Formula  Symmetry  System  experiment  Functional  Remark  Result
chalcopyrite ZnGeP2  I-42d  -  hole mass = 0.5 m_e (260 to 430 K, transport)  r2SCAN  -  highest hole effective mass in any crystal direction 0.40 m0; energy separation between the highest and second-highest valence bands at the VBM k-point 0.08 eV; minimum splitting between the top two valence bands near the VBM 0.01 eV; energy separation between the VBM and the opposite-spin valence band edge 0.00 eV
MnPd5Si (manganese palladium silicide)  P4/mmm  -  -  r²SCAN+rVV10  -  shear modulus G 66 GPa; elastic modulus 176 GPa
Cr-Fe-Co-Al compound CrFeCo4Al2  R-3m  (01-18) surface plane  -  BEEF-vdW, on RPBE's structures  -  H adsorption energy (BEEF-vdW) -0.67 eV
AgZn2InTe4 (silver zinc indium telluride)  I-4  -  -  r²SCAN+rVV10  -  incompressibility 49 GPa
Hf2AlSi2 (hafnium aluminum silicide)  P4/mbm  (301) surface plane  -  r2SCAN  -  γ_surf 1.4 J m⁻²
ScWO4 (scandium tungsten oxide)  P-1  -  -  r2SCAN  -  shear modulus G 85 GPa; elastic modulus 223 GPa
Zr3TlC (zirconium thallium carbide)  Cmcm  -  -  r2SCAN  -  incompressibility 130 GPa
FeDy2AsO7  Imma  -  -  r²SCAN+U  -  atomic volume 11 Å³/atom
Fe3C-type Pt3Si  -  (011) surface plane  -  PBEsol  -  work function φ 5.4 eV
Pa-Ti-Tc compound PaTiTc2  Fm-3m  (111) surface plane  -  r2SCAN  -  γ_surf 1.9 J m⁻²
Ga2Ca2Se2S3  P-3m1  -  -  the study of doping limits (r²SCAN+rVV10, against HSE06's band edges)  -  n-type Fermi-level limit below EC -0.759 eV; p-type pinning energy relative to the VBM 0.34 eV
cubic BP  -  P-site Ge  -  the study of a defect (r²SCAN, against HSE06's band edges)  -  defect formation energy at mid-gap under the most favorable growth conditions 1.32 eV
ScPt5Ge (scandium platinum germanide)  P4/mmm  (113) surface plane  -  r2SCAN  -  γ_surf 1.8 J m⁻²
W  Im-3m  dilute Sb solute  -  r2SCAN  -  heat of solution of antimony on the tungsten sublattice 2.09 eV; heat of solution of antimony on the tungsten sublattice at the solubility limit 2.09 eV; change in supercell volume on replacing one tungsten atom with antimony 3.2 Å³; Eb(Sb_W–vacancy) 1.00 eV
spinel CdY2S4  Fd-3m  (100) surface plane  -  r2SCAN  may be polar  γ_surf 0.8 J m⁻²
Fe-Co-Al compound Fe4CoAl5  P4/mmm  (105) surface plane, slab: large  -  learned potential, on a structure that it relaxed and DFT didn't  -  ML-potential ΔE_ads(COOH) on the ML-relaxed, not DFT-relaxed, structure -0.97 eV; ML-potential ΔE_ads(HCOO) on the ML-relaxed, not DFT-relaxed, structure -1.62 eV; ΔE_ads(COOH) − ΔE_ads(HCOO) predicted by a machine-learning force field (MLFF) on a structure relaxed by the MLFF rather than DFT 0.65 eV